Q: What does DD-r2SCANH give for c-boron monophosphide?
A: The theoretical band gap is 2.00 eV.
Experimentally, BP (F-43m) has a band gap of 2.1 eV (indirect).